Relaxed structures from a DFT study of a Ge vacancy near the interface of HfO2/SiO2 on Si0.75Ge0.25(001) strained to Si

They can include metastable forms and reference structures, such as a clean host or a free molecule. Learned potentials proposed many of the starting structures, and made any amorphous part.

A periodic cell (Ge21H4Hf33O130Si100, charge -1, net moment 1 μB), relaxed in HSE06:
288
Lattice="10.8885 0 0 0 10.8885 0 1.0626 -0.3853 38.1647" pbc="T T T"
O 2.862 2.751 0.043
Si 4.054 3.868 0.219
O 8.328 8.122 0.156
Si 1.607 1.744 0.329
Si 2.005 7.072 0.333
Si 9.481 9.263 0.251
Si 4.093 9.38 0.34
Si 7.514 1.797 0.533
Si 7.218 6.979 0.451
Si 9.158 3.567 0.551
Ge 2.833 0.073 1.574
Si 5.663 2.781 1.618
Si 3.069 5.481 1.644
Si 0.263 8.152 1.552
Si 8.523 0.048 1.687
Ge 5.593 8.158 1.698
Ge 0.127 2.767 1.812
Ge 8.3 5.377 1.795
Si 4.115 1.582 2.948
Si 9.886 6.718 2.975
Si 1.522 9.557 3.023
Ge 6.975 9.657 3.005
Ge 1.867 3.948 3.082
Si 4.333 6.75 3.147
Si 9.812 1.287 3.205
Si 6.879 4.081 3.177
Si 5.484 0.165 4.389
Si 8.349 2.699 4.427
Si 0.342 5.351 4.434
Ge 8.418 8.137 4.386
Si 2.912 8.184 4.375
Si 0.388 0.082 4.553
Si 5.49 5.309 4.596
Si 3.92 3.788 5.671
Si 9.796 9.564 5.746
Si 6.952 1.379 5.758
Si 1.845 1.625 5.764
Si 9.76 4.058 5.785
Si 1.579 6.815 5.757
Si 6.974 6.753 5.79
Si 4.256 9.565 5.775
Ge 8.351 -0.01 7.115
Ge 5.529 2.719 7.105
Ge 2.914 5.407 7.135
Si 8.399 5.453 7.141
Ge 11.062 8.133 7.148
Si 5.648 8.179 7.136
Si 2.937 0.074 7.161
Si 0.249 2.7 7.155
Si 9.738 1.36 8.5
Ge 6.963 4.101 8.494
Si 4.308 6.787 8.507
Si 7.002 9.516 8.536
Ge 1.563 9.56 8.518
Si 4.296 1.341 8.595
Si 1.518 4.106 8.559
Si 9.707 6.785 8.574
Si 5.692 0.002 9.927
Si 11.02 -0.017 9.89
Ge 8.334 2.682 9.911
Si 2.937 2.78 9.886
Si 11.073 5.444 9.946
Si 5.624 5.457 9.919
Ge 2.953 8.151 9.921
Si 8.35 8.169 9.922
Si 1.538 1.379 11.107
Si 4.299 4.102 11.335
Si 9.674 4.099 11.258
Si 1.549 6.799 11.312
Si 6.971 6.816 11.263
Si 4.362 9.535 11.266
Si 9.684 9.529 11.333
Si 6.996 1.327 11.382
Ge 2.946 0.089 12.482
Ge 11.036 2.642 12.517
Si 5.647 2.717 12.739
Si 2.969 5.523 12.682
Ge 8.316 5.463 12.671
Ge 5.67 8.17 12.732
Si 11.084 8.17 12.665
Si 8.33 -0.039 12.781
Ge 1.548 4.059 13.856
Si 1.633 9.583 13.859
Si 4.273 1.317 14.051
Si 9.756 1.304 14.05
Si 6.968 4.089 14.137
Si 9.727 6.836 14.056
Si 4.226 6.893 14.175
Ge 7.023 9.505 14.328
Si 2.626 2.489 15.206
Si 10.896 5.193 15.201
Si 0.54 0.169 15.277
Si 8.693 2.957 15.295
Si 3.25 8.758 15.329
Si 5.837 5.744 15.432
Si 5.042 10.403 15.37
Si 8.241 7.818 15.611
O 1.558 1.367 15.726
O 9.794 4.088 15.776
O 7.056 6.734 15.883
H 0.763 5.795 16.321
O 8.156 2.198 16.647
O 3.048 3.284 16.563
O 11.188 10.246 16.694
H 5.275 -0.061 16.782
O 2.475 8.651 16.813
O 5.13 5.381 16.862
O 8.889 8.056 17.115
Si 1.275 9.362 17.656
Si 7.861 2.707 18.146
Si 2.585 3.372 18.102
O 6.468 3.527 18.084
O 1.067 3.976 18.235
O 10.04 5.911 18.177
Si 5.311 4.636 18.267
Si 9.788 7.5 18.347
O 11.217 8.253 18.363
O 9.222 3.468 18.637
O 2.661 1.902 18.744
O 3.821 4.204 18.775
Si 10.5 4.483 18.799
O 1.953 10.259 18.828
O 7.484 1.484 19.113
O 5.931 5.562 19.45
Si 2.049 0.748 19.669
O 9.023 7.751 19.791
O 11.434 1.252 20.049
O 6.657 10.074 20.139
Si 7.525 0.545 20.408
O 10.71 4.704 20.378
O 9.112 0.244 20.635
O 2.909 0.576 21.023
Si 6.369 5.182 20.96
Si 10.382 1.022 21.223
O 7.81 4.531 21.253
Si 9.192 7.981 21.385
Hf 5.99 8.789 21.454
O 5.265 4.161 21.602
O 6.363 6.653 21.665
O 7.05 1.215 21.791
O 3.236 5.763 21.838
O 10.345 8.94 21.797
Hf 9.704 4.457 21.984
O 4.145 8.23 22.048
O 10.027 2.405 22.067
O 9.309 6.567 22.23
O 7.841 8.548 22.199
O 2.84 3.151 22.336
O 1.55 7.708 22.322
Si 3.874 4.372 22.359
O 11.045 0.277 22.503
Si 3.01 7.192 22.541
O 5.414 10.251 22.74
Hf 3.121 1.037 22.929
O 11.266 4.802 23.315
Hf 0.693 9.238 23.302
O 2.592 9.961 23.449
Hf 7.568 6.629 23.485
Hf 6.57 0.848 23.681
O 4.878 1.929 23.732
O 1.578 1.821 23.887
O 3.83 4.602 24.014
O 6.46 5.007 23.991
Hf 10.43 1.544 24.117
O 8.844 4.864 24.113
O 8.398 1.98 24.166
O 3.342 7.213 24.212
O 5.873 7.605 24.212
Hf 1.834 3.831 24.343
Hf 4.44 9.195 24.292
O 11.454 7.83 24.831
Hf 10.415 6.034 24.893
O 8.718 7.437 24.944
O 10.635 10.612 24.902
O 6.215 10.155 25.057
O 3.707 0.327 25.238
Hf 7.489 3.606 25.18
Hf 5.034 5.916 25.157
O 10.998 3.062 25.426
O 1.367 5.485 25.619
O 6.564 1.678 25.685
Hf 4.527 2.183 25.868
O 2.707 3.006 26.057
O 5.575 4.005 26.095
Hf 2.15 7.315 26.181
O 3.703 8.772 26.193
O 6.691 6.268 26.494
O 3.747 6.024 26.675
O 8.605 9.766 26.685
O 9.781 6 26.77
Hf 6.821 -0.244 26.919
Hf 8.297 7.579 26.947
O 1.455 0.77 27.022
O 1.278 9.119 27.042
Hf 10.524 10.426 26.959
O 7.98 3.754 27.072
Hf 3.016 10.466 27.083
O 9.926 1.454 27.211
Hf 0.935 2.708 27.331
O 4.691 0.897 27.51
O 6.501 8.825 27.727
Hf 6.508 4.919 28.064
O 1.941 6.902 28.235
O 9.971 7.934 28.186
O 7.259 1.144 28.341
O 10.383 3.916 28.362
Hf 8.871 2.5 28.548
O 2.239 3.785 28.484
O 4.907 3.686 28.634
Hf 3.377 5.467 28.664
O 8.02 6.178 28.708
Hf 9.953 5.858 28.918
O 5.216 6.399 29.011
O 2.769 9.72 29.047
O 10.619 10.327 29.034
Hf 0.826 8.507 29.15
Hf 5.595 1.885 29.366
O 0.916 1.87 29.516
O 7.299 3.47 29.572
Hf 5.769 8.335 29.561
O 5.41 10.49 29.813
O 3.728 1.512 30.052
O 11.064 6.931 30.275
O 9.267 1.871 30.43
Hf 2.35 2.97 30.37
O 2.893 5.1 30.543
O 7.379 8.214 30.543
Hf 10.889 0.483 30.749
Hf 3.617 10.372 30.693
O 9.543 4.65 30.912
O 4.416 8.487 31.061
O 0.884 9.353 31.054
O 5.851 2.497 31.399
Hf 7.927 3.242 31.572
O 1.942 0.842 31.75
O 1.058 3.682 31.828
Si 10.58 4.493 32.133
Si 7.715 8.402 32.111
O 3.506 3.379 32.225
O 7.074 4.923 32.255
Hf 11.162 7.865 32.329
O 9.878 0.099 32.439
O 2.4 7.208 32.424
O 9.173 7.835 32.359
O 7.472 9.945 32.49
Hf 2.517 5.182 32.636
Si 4.828 2.588 32.671
O 7.809 1.697 32.783
O 11.243 5.807 32.779
O 6.508 7.586 32.923
O 3.198 9.832 32.857
O 4.249 1.099 33.003
Si 8.412 0.245 33.097
Si 2.735 0.469 33.146
O 4.734 5.951 33.111
Hf 4.054 7.949 33.138
O 9.761 3.588 33.233
Si 6.382 5.937 33.27
O 5.438 3.288 34.002
O 11.169 8.717 34.111
O 1.907 0.789 34.449
O 2.451 5.208 34.587
O 8.268 0.065 34.714
O 7.184 5.845 34.681
Si 9.979 3.431 34.902
O 3.415 7.613 34.98
O 11.509 2.888 35.219
O 8.791 2.494 35.415
O 9.623 4.906 35.434
O 9.255 7.458 35.417
O 3.487 2.519 35.454
Si 5.113 2.775 35.538
Si 1.953 1.955 35.592
Si 2.442 6.452 35.62
Si 10.748 8.133 35.553
Si 7.812 1.231 35.74
O 6.2 1.549 35.666
Si 8.482 6.056 35.654
O 11.819 6.97 35.866
O 5.443 3.782 36.765
O 10.816 9.188 36.808
O 1.863 1.257 37.037
O 2.841 5.893 37.085
O 7.874 5.981 37.148
O 8.144 0.777 37.235
H 5.817 9.566 37.299
H 10.672 3.626 37.379
O 4.032 7.915 38.009

A periodic cell (Ge21H4Hf33O130Si100, charge -2), relaxed in HSE06:
288
Lattice="10.8885 0 0 0 10.8885 0 1.0626 -0.3853 38.1647" pbc="T T T"
O 2.793 2.781 0.031
O 8.278 8.158 0.125
Si 4.006 3.868 0.275
Si 9.416 9.313 0.26
Si 1.562 1.751 0.369
Si 7.145 7.043 0.447
Si 2.008 7.204 0.364
Si 4.002 9.597 0.516
Si 7.298 1.829 0.644
Si 9 3.544 0.552
Si 0.2 8.176 1.534
Si 3.029 5.539 1.63
Si 8.424 0.079 1.687
Ge 8.252 5.421 1.742
Ge 5.534 8.238 1.699
Si 5.436 2.751 1.834
Ge 10.91 2.8 1.756
Ge 2.812 0.294 1.871
Si 9.819 6.754 2.95
Ge 1.781 3.97 3.018
Si 1.485 9.527 3.003
Si 6.886 4.092 3.128
Si 4.333 6.768 3.131
Ge 6.88 9.733 3.05
Si 9.773 1.28 3.171
Si 3.636 2.013 3.72
Ge 8.365 8.166 4.342
Si 5.379 0.253 4.448
Si 8.332 2.688 4.405
Si 0.29 5.381 4.358
Si 2.907 8.179 4.364
Si 5.632 5.415 4.545
Si 0.266 10.839 4.503
Si 4.229 3.805 5.508
Si 1.828 1.375 5.562
Si 9.783 4.035 5.728
Si 1.591 6.766 5.702
Si 6.99 1.325 5.761
Si 7.054 6.778 5.808
Si 4.296 9.513 5.777
Si 9.758 9.475 5.76
Si 0.336 2.643 7.002
Ge 2.96 5.295 6.983
Ge 8.379 -0.055 7.116
Si 2.95 0.003 7.119
Ge 5.622 2.7 7.099
Si 8.454 5.414 7.124
Ge 0.212 8.072 7.124
Si 5.678 8.136 7.14
Si 9.819 1.325 8.425
Si 4.327 6.693 8.432
Si 4.312 1.317 8.529
Si 1.574 4.032 8.461
Ge 7.027 4.075 8.493
Ge 1.586 9.51 8.497
Si 7.022 9.484 8.535
Si 9.748 6.743 8.561
Si 2.968 2.737 9.843
Si 11.055 -0.054 9.859
Si 5.702 -0.019 9.892
Ge 8.41 2.638 9.864
Si 5.653 5.415 9.89
Si 11.134 5.38 9.882
Ge 2.99 8.081 9.865
Si 8.382 8.132 9.902
Si 1.575 1.338 11.078
Si 9.733 4.055 11.221
Si 6.997 6.777 11.235
Si 4.388 9.487 11.22
Si 7.038 1.293 11.334
Si 4.331 4.057 11.301
Si 1.589 6.743 11.27
Si 9.717 9.495 11.306
Ge 2.976 0.039 12.451
Ge 11.08 2.602 12.496
Ge 8.356 5.42 12.629
Si 11.12 8.123 12.624
Si 5.687 2.677 12.702
Si 3.006 5.481 12.656
Ge 5.7 8.137 12.701
Si 8.359 -0.074 12.751
Ge 1.585 4.022 13.839
Si 1.659 9.538 13.834
Si 4.308 1.277 14.017
Si 9.784 1.272 14.026
Si 9.757 6.799 14.023
Si 7.002 4.055 14.103
Si 4.257 6.861 14.15
Ge 7.053 9.472 14.299
Si 0.567 0.132 15.248
Si 2.662 2.449 15.183
Si 10.925 5.159 15.174
Si 8.721 2.927 15.272
Si 3.278 8.726 15.31
Si 5.072 10.368 15.345
Si 5.873 5.713 15.402
Si 8.272 7.786 15.58
O 1.597 1.321 15.702
O 9.824 4.056 15.762
O 7.092 6.698 15.868
H 0.78 5.763 16.301
O 8.179 2.18 16.635
O 3.072 3.237 16.554
O 11.214 10.222 16.677
H 5.301 -0.095 16.758
O 5.165 5.351 16.839
O 2.509 8.637 16.807
O 8.918 8.031 17.094
Si 1.302 9.345 17.64
Si 7.887 2.69 18.13
Si 2.606 3.348 18.087
O 6.492 3.506 18.088
O 1.091 3.961 18.232
Si 5.334 4.617 18.249
O 10.065 5.897 18.178
Si 9.813 7.488 18.33
O 11.244 8.238 18.353
O 9.245 3.452 18.63
O 2.672 1.889 18.756
O 3.843 4.186 18.755
Si 10.523 4.467 18.791
O 1.965 10.245 18.824
O 7.517 1.467 19.103
O 5.941 5.546 19.439
Si 2.053 0.732 19.669
O 9.049 7.749 19.778
O 11.434 1.232 20.048
O 6.658 10.074 20.142
Si 7.53 0.544 20.408
O 10.722 4.685 20.374
O 9.112 0.235 20.661
O 2.903 0.567 21.032
Si 6.37 5.177 20.954
Si 10.388 1.017 21.23
O 7.812 4.53 21.258
Si 9.201 7.979 21.373
Hf 5.99 8.789 21.454
O 5.263 4.163 21.604
O 6.36 6.65 21.658
O 7.043 1.224 21.784
O 3.236 5.767 21.844
O 10.346 8.941 21.804
Hf 9.711 4.458 21.979
O 4.143 8.234 22.044
O 10.033 2.404 22.068
O 9.313 6.565 22.221
O 7.846 8.541 22.186
O 2.838 3.156 22.339
O 1.55 7.71 22.33
Si 3.874 4.375 22.364
O 11.055 0.28 22.512
Si 3.011 7.197 22.545
O 5.422 10.25 22.741
Hf 3.114 1.042 22.935
O 11.265 4.807 23.319
Hf 0.692 9.24 23.31
Hf 7.571 6.631 23.478
O 2.592 9.962 23.455
Hf 6.568 0.859 23.677
O 4.874 1.934 23.728
O 1.576 1.832 23.896
O 3.83 4.606 24.019
O 6.459 5.015 23.995
Hf 10.429 1.552 24.126
O 8.844 4.872 24.115
O 8.397 1.989 24.165
O 3.346 7.22 24.215
O 5.875 7.613 24.206
Hf 4.441 9.203 24.296
Hf 1.831 3.84 24.353
O 11.451 7.836 24.838
Hf 10.411 6.04 24.902
O 8.713 7.444 24.942
O 10.63 10.622 24.909
O 6.208 10.172 25.061
O 3.697 0.342 25.235
Hf 7.487 3.616 25.187
Hf 5.033 5.926 25.163
O 10.994 3.072 25.434
O 1.365 5.495 25.626
O 6.561 1.692 25.682
Hf 4.522 2.195 25.869
O 2.704 3.017 26.066
O 5.572 4.016 26.097
Hf 2.148 7.326 26.193
O 3.697 8.787 26.195
O 6.685 6.285 26.499
O 3.745 6.037 26.681
O 8.596 9.782 26.688
O 9.775 6.015 26.776
Hf 6.814 -0.222 26.924
Hf 8.294 7.594 26.949
O 1.446 0.786 27.026
O 1.272 9.135 27.046
Hf 10.516 10.442 26.973
O 7.974 3.772 27.079
Hf 3.006 10.482 27.086
O 9.915 1.47 27.219
Hf 0.928 2.723 27.35
O 4.685 0.912 27.507
O 6.487 8.85 27.727
Hf 6.505 4.938 28.075
O 1.946 6.925 28.243
O 9.965 7.953 28.188
O 7.249 1.168 28.343
O 10.373 3.936 28.369
O 2.231 3.804 28.493
Hf 8.864 2.517 28.564
O 4.903 3.715 28.642
Hf 3.376 5.482 28.683
O 8.013 6.205 28.714
Hf 9.945 5.875 28.935
O 5.215 6.423 29.02
O 10.608 10.346 29.042
O 2.756 9.754 29.051
Hf 0.818 8.527 29.162
Hf 5.589 1.91 29.386
O 0.896 1.892 29.519
O 7.294 3.492 29.582
Hf 5.763 8.364 29.565
O 5.407 10.532 29.822
O 3.713 1.547 30.045
O 11.059 6.946 30.275
O 9.254 1.887 30.441
Hf 2.327 2.995 30.39
O 7.374 8.266 30.544
O 2.873 5.12 30.551
Hf 3.609 10.412 30.697
Hf 10.874 0.501 30.769
O 9.537 4.671 30.925
O 4.399 8.52 31.043
O 11.748 9.374 31.062
O 5.836 2.525 31.411
Hf 7.918 3.261 31.598
O 1.926 0.876 31.745
O 1.04 3.7 31.852
Si 7.708 8.425 32.119
O 3.491 3.407 32.23
Si 10.562 4.514 32.159
O 7.046 4.944 32.244
O 2.388 7.231 32.417
O 9.162 7.845 32.351
Hf 11.152 7.886 32.354
O 9.864 0.128 32.46
O 7.471 9.961 32.524
Si 4.812 2.62 32.69
Hf 2.507 5.207 32.669
O 7.791 1.71 32.791
O 11.231 5.829 32.796
O 3.18 9.864 32.833
O 6.488 7.605 32.905
O 4.231 1.124 32.993
Si 8.401 0.267 33.139
Si 2.717 0.498 33.149
O 4.713 5.978 33.107
Hf 4.046 7.981 33.127
O 9.726 3.615 33.25
Si 6.362 5.957 33.268
O 5.405 3.328 34.019
O 11.149 8.746 34.117
O 1.88 0.808 34.443
O 2.454 5.283 34.609
O 7.173 5.869 34.665
O 8.25 0.094 34.753
Si 9.944 3.445 34.938
O 3.404 7.698 34.957
O 11.48 2.9 35.218
O 3.446 2.549 35.437
O 8.741 2.512 35.418
O 9.593 4.929 35.449
O 9.245 7.476 35.399
O 6.144 1.55 35.619
Si 1.924 1.959 35.613
Si 5.074 2.793 35.563
Si 2.452 6.539 35.638
Si 10.725 8.171 35.572
Si 8.456 6.086 35.664
Si 7.754 1.258 35.777
O 11.819 7.024 35.879
O 5.429 3.765 36.8
O 10.768 9.235 36.807
O 1.847 1.239 37.036
O 2.927 6.04 37.086
O 7.812 6.041 37.135
O 8.007 0.849 37.292
H 10.491 3.473 37.334
H 5.704 9.821 37.479
O 3.938 8.149 38.115

A periodic cell (Ge21H4Hf33O130Si100, charge -2), relaxed in HSE06:
288
Lattice="10.8885 0 0 0 10.8885 0 1.0626 -0.3853 38.1647" pbc="T T T"
O 2.9 2.796 0.06
O 8.336 8.166 0.114
Si 4.078 3.913 0.285
Si 9.489 9.309 0.256
Si 1.652 1.817 0.439
Si 7.216 7.033 0.436
Si 2.04 7.193 0.384
Si 4.08 9.555 0.468
Si 7.551 1.846 0.578
Si 9.224 3.596 0.617
Si 0.255 8.212 1.574
Si 8.549 0.076 1.7
Si 5.704 2.804 1.666
Si 3.064 5.563 1.667
Ge 5.597 8.213 1.677
Ge 2.894 0.242 1.817
Ge 8.312 5.436 1.764
Ge 0.194 2.848 1.932
Si 9.815 6.819 2.982
Ge 7.036 9.629 3.002
Si 4.376 6.79 3.142
Si 1.535 9.585 3.062
Si 9.835 1.307 3.221
Si 6.925 4.135 3.164
Si 4.352 1.662 3.262
Ge 1.827 4.202 3.262
Si 5.63 0.047 4.407
Si 8.345 2.701 4.427
Si 0.207 5.51 4.412
Ge 8.361 8.12 4.382
Si 2.913 8.176 4.382
Si 0.343 0.044 4.576
Si 5.416 5.231 4.556
Si 3.593 3.343 5.055
Si 6.904 6.692 5.75
Si 6.992 1.337 5.774
Si 1.782 1.554 5.791
Si 9.742 4.078 5.763
Si 1.557 6.817 5.757
Si 4.267 9.539 5.772
Si 9.757 9.513 5.762
Ge 5.341 2.65 6.87
Ge 2.876 5.168 6.869
Ge 8.341 -0.061 7.134
Si 0.198 2.682 7.144
Si 8.332 5.41 7.112
Si 5.598 8.102 7.119
Si 2.918 0.021 7.16
Ge 11.035 8.093 7.154
Ge 6.822 4.016 8.351
Si 4.216 6.628 8.358
Si 4.281 1.315 8.548
Si 9.705 1.324 8.49
Si 1.5 4.079 8.505
Si 9.655 6.735 8.548
Ge 1.525 9.521 8.507
Si 6.955 9.457 8.514
Ge 8.235 2.645 9.825
Si 2.903 2.738 9.838
Si 5.556 5.389 9.835
Ge 2.913 8.04 9.83
Si 5.644 -0.048 9.892
Si 10.993 -0.048 9.877
Si 11.034 5.391 9.902
Si 8.308 8.122 9.898
Si 1.512 1.343 11.08
Si 9.605 4.046 11.187
Si 6.909 6.749 11.199
Si 4.31 9.451 11.196
Si 6.95 1.28 11.341
Si 4.256 4.056 11.292
Si 1.505 6.747 11.273
Si 9.646 9.489 11.303
Ge 2.909 0.019 12.433
Ge 10.978 2.6 12.466
Ge 8.264 5.412 12.618
Si 2.928 5.475 12.647
Si 11.047 8.127 12.629
Si 8.291 -0.078 12.745
Si 5.604 2.672 12.7
Ge 5.621 8.108 12.683
Ge 1.496 4.013 13.813
Si 1.592 9.537 13.835
Si 4.231 1.264 14.004
Si 9.715 1.263 14.021
Si 9.678 6.79 14.008
Si 6.927 4.043 14.102
Si 4.184 6.843 14.149
Ge 6.982 9.453 14.276
Si 0.504 0.134 15.249
Si 2.587 2.446 15.164
Si 10.851 5.154 15.158
Si 8.656 2.921 15.265
Si 3.217 8.718 15.3
Si 5.008 10.358 15.328
Si 5.808 5.704 15.401
Si 8.208 7.777 15.574
O 1.522 1.33 15.708
O 9.753 4.054 15.757
O 7.027 6.692 15.866
H 0.71 5.765 16.281
O 3.023 3.243 16.527
O 8.129 2.174 16.635
H 5.247 -0.108 16.741
O 11.16 10.223 16.682
O 5.12 5.342 16.849
O 2.456 8.633 16.802
O 8.862 8.015 17.091
Si 1.252 9.343 17.635
Si 7.857 2.684 18.131
Si 2.573 3.34 18.065
O 6.465 3.506 18.107
O 1.059 3.954 18.22
O 10.023 5.889 18.181
Si 5.299 4.61 18.256
Si 9.767 7.48 18.323
O 11.195 8.233 18.347
O 9.22 3.44 18.628
O 2.641 1.874 18.724
O 3.809 4.165 18.751
Si 10.494 4.459 18.782
O 1.92 10.234 18.826
O 7.495 1.46 19.107
O 5.904 5.543 19.449
Si 2.031 0.728 19.654
O 9.017 7.743 19.782
O 11.422 1.241 20.053
O 6.653 10.067 20.149
Si 7.522 0.54 20.41
O 10.707 4.674 20.367
O 9.104 0.232 20.662
O 2.894 0.571 21.015
Si 6.366 5.172 20.953
Si 10.378 1.014 21.232
O 7.81 4.527 21.252
Si 9.196 7.973 21.374
Hf 5.993 8.779 21.458
O 5.269 4.154 21.613
O 6.363 6.643 21.663
O 7.04 1.22 21.789
O 3.243 5.762 21.85
O 10.349 8.929 21.8
Hf 9.708 4.452 21.976
O 10.028 2.4 22.077
O 4.147 8.23 22.056
O 9.313 6.559 22.225
O 7.847 8.536 22.197
O 2.841 3.152 22.342
O 1.554 7.703 22.335
Si 3.88 4.37 22.369
O 11.045 0.272 22.513
Si 3.015 7.191 22.552
O 5.423 10.246 22.744
Hf 3.119 1.036 22.917
O 11.268 4.796 23.319
Hf 0.695 9.236 23.307
Hf 7.575 6.624 23.483
O 2.595 9.963 23.453
Hf 6.572 0.85 23.68
O 4.875 1.924 23.732
O 1.585 1.819 23.892
O 3.836 4.599 24.025
O 6.465 5.006 24.001
Hf 10.436 1.545 24.129
O 8.848 4.865 24.12
O 8.403 1.979 24.174
O 3.35 7.213 24.222
O 5.88 7.604 24.213
Hf 4.446 9.198 24.3
Hf 1.836 3.83 24.351
O 11.458 7.833 24.84
Hf 10.42 6.034 24.898
O 8.721 7.437 24.946
O 10.644 10.616 24.917
O 6.223 10.16 25.062
O 3.715 0.325 25.248
Hf 7.494 3.608 25.191
Hf 5.042 5.917 25.169
O 11.009 3.06 25.439
O 1.374 5.488 25.622
O 6.567 1.684 25.686
Hf 4.53 2.184 25.871
O 2.713 3.01 26.069
O 5.581 4.007 26.107
Hf 2.157 7.317 26.191
O 3.71 8.773 26.2
O 6.699 6.276 26.506
O 3.754 6.027 26.684
O 8.613 9.775 26.694
O 9.793 6.011 26.777
Hf 6.83 -0.228 26.923
O 1.467 0.776 27.039
Hf 8.31 7.585 26.952
Hf 10.534 10.432 26.977
O 7.988 3.763 27.081
O 1.29 9.127 27.051
Hf 3.027 10.471 27.094
O 9.939 1.46 27.228
Hf 0.952 2.715 27.354
O 4.698 0.909 27.518
O 6.501 8.847 27.733
Hf 6.523 4.931 28.083
O 1.956 6.913 28.244
O 9.986 7.949 28.189
O 7.267 1.159 28.348
O 10.394 3.928 28.371
O 2.254 3.802 28.501
Hf 8.883 2.51 28.562
O 4.924 3.707 28.662
Hf 3.396 5.482 28.686
O 8.038 6.192 28.719
Hf 9.972 5.872 28.933
O 5.235 6.422 29.021
O 2.787 9.735 29.057
O 10.636 10.339 29.052
Hf 0.845 8.523 29.163
Hf 5.61 1.896 29.397
O 0.941 1.887 29.537
O 7.32 3.485 29.587
Hf 5.782 8.364 29.573
O 5.422 10.523 29.836
O 3.739 1.533 30.07
O 11.083 6.948 30.279
O 9.288 1.884 30.438
Hf 2.371 2.998 30.398
O 7.4 8.258 30.544
O 2.909 5.122 30.56
Hf 3.62 10.398 30.714
Hf 10.914 0.501 30.772
O 9.577 4.666 30.932
O 4.428 8.514 31.061
O 0.921 9.374 31.064
O 5.872 2.513 31.423
Hf 7.955 3.261 31.591
O 1.957 0.87 31.79
O 1.088 3.703 31.856
Si 7.746 8.43 32.115
O 3.541 3.41 32.243
Si 10.609 4.514 32.161
O 7.087 4.945 32.24
O 9.205 7.86 32.346
O 2.432 7.23 32.436
Hf 11.196 7.888 32.353
O 9.902 0.123 32.456
O 7.504 9.968 32.511
Si 4.856 2.614 32.709
Hf 2.552 5.207 32.676
O 7.838 1.718 32.794
O 11.275 5.832 32.797
O 6.536 7.608 32.915
O 3.225 9.861 32.862
O 4.27 1.127 33.029
Si 8.439 0.269 33.127
O 4.764 5.977 33.122
Hf 4.091 7.979 33.145
Si 2.759 0.494 33.187
O 9.795 3.611 33.26
Si 6.414 5.958 33.27
O 5.462 3.314 34.038
O 11.196 8.758 34.112
O 1.957 0.792 34.512
O 2.504 5.27 34.619
O 8.293 0.095 34.739
O 7.241 5.86 34.658
Si 10.026 3.451 34.94
O 3.456 7.684 34.978
O 11.554 2.895 35.246
O 8.824 2.52 35.422
O 9.296 7.481 35.392
O 3.522 2.542 35.489
O 9.672 4.932 35.455
Si 5.148 2.806 35.593
Si 2.493 6.528 35.647
Si 10.776 8.176 35.564
O 6.239 1.581 35.692
Si 1.996 1.961 35.667
Si 8.524 6.082 35.656
Si 7.849 1.262 35.779
O 11.859 7.019 35.86
O 5.484 3.813 36.812
O 10.838 9.235 36.803
O 1.909 1.291 37.122
O 2.934 6.031 37.107
O 7.883 6.026 37.126
O 8.203 0.819 37.264
H 10.758 3.582 37.425
H 5.749 9.782 37.416
O 3.982 8.126 38.114
